Computed values

crystal & system & method & remark & result \\
\hline
aminated monoclinic HfO2(001) slab with 3.8 NH2 and 3.8 OH per nm², both in bridge sites & surface Hf atom (bonded to 5 O and N, and to O of the adsorbate; 1.3 Å below the adsorbate-free surface's top heavy atom) beside intact adsorbed acetic acid, surface concentration Γ = 0.95 nm⁻² & r2SCAN ΔSCF on r2SCAN+rVV10 geometries & its lab check passed, but had no case like this; the surface is metastable, as it has a lower form; its calibration, in a metal, may not carry over; at best metastable, as a reacted form is lower; a bond of the surface opens; less sure for a transition metal in a compound & core-level Hf 4f7/2 binding energy (from the vacuum level of the adsorbate-free surface, calibrated to one measured line) 20.72 eV \\
amorphous SiO2 with 4.1 OH per nm² & Hf atom (in Cl3Hf; bonded to 3 Cl, and to 2 O of the surface) of the adsorbed product of the step O-H* + HfCl4 → O-HfCl3* + HCl, coverage 0.69 per nm² & r2SCAN ΔSCF on r2SCAN+rVV10 geometries & its lab check passed, but had no case like this; one small patch, and a learned potential made the glass; the surface is metastable, as it has a lower form; its calibration, in a metal, may not carry over; the product may have lower forms; less sure for a transition metal in a compound & core-level Hf 4f7/2 binding energy (from the vacuum level of the adsorbate-free surface, calibrated to one measured line) 23.21 eV \\
Si(100)-p(2×2) (clean, buckled dimers) & Hf atom (in Cl2Hf; bonded to 2 Cl, and to 3 Si of the surface) of reacted HfCl4 (split into Cl2Hf (on Si) and 2 × Cl (on Si)), surface concentration Γ = 0.85 nm⁻² & r2SCAN ΔSCF on r2SCAN+rVV10 geometries & its lab check passed, but had no case like this; its calibration, in a metal, may not carry over; other products may be lower; less sure, as electrons probably drifted into a level that the hole pulls down; less sure for a transition metal in a compound & core-level Hf 4f7/2 binding energy (from the vacuum level of the adsorbate-free surface, calibrated to one measured line) 21.02 eV \\
TiN(111), with a full layer of O in the places of the next N, and H on one O in three & Hf atom (in Cl3Hf; bonded to 3 Cl, and to 3 O of the surface) of the adsorbed product of the step O-H* + HfCl4 → O-HfCl3* + HCl, coverage 1.08 per nm² & r2SCAN ΔSCF on r2SCAN+rVV10 geometries & its lab check passed, but had no case like this; an idealized termination; its calibration, in a metal, may not carry over; the product may have lower forms; less sure for a transition metal in a compound & core-level Hf 4f7/2 binding energy (from the Fermi level, calibrated to one measured line) 16.81 eV \\